{"compound": "RuCuGa2", "space_group": "Cmme, #67", "method": "DFT (r2SCAN)", "density of states at the Fermi level [per eV per atom]": 0.31}
{"compound": "Ga2TaNb2S6", "space_group": "R32, #155", "method": "r2SCAN+rVV10", "incompressibility [GPa]": 39}
{"compound": "Sr11Re4O24", "space_group": "I41/a", "method": "DFT (r2SCAN)", "enthalpy of formation [eV/atom]": -2.70}
{"compound": "SrGd2O4", "space_group": "Fd-3m, #227", "method": "DFT (r2SCAN)", "number of electrons in occupied 5d states per Gd atom": 1.2, "barycentre of the filled part of the Gd 5d band referenced to the valence band edge E_v [eV]": -2.05, "number of electrons in occupied 4f states per Gd atom": 7.1, "barycentre of the filled part of the Gd 4f band referenced to the valence band edge E_v [eV]": -2.06, "number of electrons in occupied 2p states per O atom": 5.0, "barycentre of the filled part of the O 2p band referenced to the valence band edge E_v [eV]": -1.55}
{"compound": "Rh2CuZn3", "space_group": "P4/mmm, #123", "method": "DFT (r2SCAN)", "d_NN(Rh–Zn) [angstrom]": 2.55, "d_NN(Cu–Zn) [angstrom]": 2.56}
{"compound": "RbPr(CO3)2", "space_group": "C2/c, #15", "method": "r2SCAN shifted to the HSE06 gap", "static index of refraction (electronic only)": 1.64, "electronic contribution to the dielectric constant": 2.68, "refractive index n (λ = 589 nm)": 1.65, "birefringence in the long-wavelength limit": 0.114, "birefringence at 589 nm": 0.119, "Abbe value": 57}
{"compound": "CdScPuO6", "space_group": "P-31c, #163", "method": "DFT (r2SCAN)", "electron band mass [m₀]": 2.70}
{"compound": "V2CSe", "space_group": "P63/mmc, #194", "method": "DFT (r2SCAN)", "ε_2 at 3 eV excluding the intraband (Drude) term": 12, "ε_2 at 5 eV excluding the intraband (Drude) term": 14}
{"compound": "Y6Te3Se2S", "space_group": "C2/m", "method": "r2SCAN+rVV10", "avg. Bader charge (Y) [e]": 1.64, "avg. Bader charge (Te) [e]": -1.45, "avg. Bader charge (Se) [e]": -1.67, "avg. Bader charge (S) [e]": -2.11}
{"compound": "Be2(AsO4)(OH)·2H2O", "space_group": "P21/c, #14", "method": "r2SCAN+SOC", "valence-band spin-splitting energy [meV]": 0.00, "α (VB spin splitting) [eV Å]": 0.00, "spin-orbit-induced spin splitting in the conduction band [meV]": 0.00, "k-linear conduction-band spin-splitting coefficient [eV Å]": 0.00}
{"compound": "TlGaOSe", "space_group": "Pca21, #29", "method": "r2SCAN+rVV10", "average QTAIM atomic volume of Tl [Å³]": 29.7, "average QTAIM atomic volume of Ga [Å³]": 10.7, "average QTAIM atomic volume of O [Å³]": 15.6, "average QTAIM atomic volume of Se [Å³]": 31.9}
{"compound": "Fe3Co4Zn", "space_group": "P4/mmm, #123", "method": "DFT (r2SCAN)", "spectral width of the hyperbolic regime [eV]": 0.00, "average imaginary part of the interband relative permittivity (800–2500 nm)": 19}